DFT results

a C dangling bond (backed by three Si) with added F near the interface of SiO2 on the polar faces of 4H-SiC, 0.9 Å into the 4H-SiC from interface 2, the C face, (000-1), of 4H-SiC against SiO2 / HSE (remark: one site in one model; the site was built around H, so may be tight; a lower structure may be missing; not checked against measurements) / binding energy (positive if bound) relative to interstitial F 7.3 Å into the 4H-SiC (Fermi level at the VBM of 4H-SiC) 3.35 eV / binding energy (positive if bound) relative to interstitial F 7.3 Å into the 4H-SiC (Fermi level at mid-gap of 4H-SiC) 3.98 eV / binding energy (positive if bound) relative to interstitial F 7.3 Å into the 4H-SiC (Fermi level at the CBM of 4H-SiC) 1.14 eV